Calculated properties

monoclinic Ni2GeSi(100) surface (space group P21, No. 4), t_film = 9.2 Å | DFT (PBEsol) | surface energy per unit area 0.8 J/m^2
rhombohedral CSi7(11-20) surface (space group R3m, No. 160), t_film = 7.3 Å | DFT-LDA (remark: doubtful: it includes the strain energy of another functional's geometry) | surface energy per unit area 1.3 J/m^2
rhombohedral Sn2Pb3S4Se(11-20) surface (space group R3m, No. 160), t_film = 8.5 Å | r2SCAN meta-GGA (remark: doubtful: it includes the strain energy of another functional's geometry) | surface energy per unit area 0.2 J/m^2
orthorhombic SnPb2Se3(100) surface (space group Immm, No. 71), t_film = 10.7 Å | r2SCAN meta-GGA | surface energy per unit area 0.4 J/m^2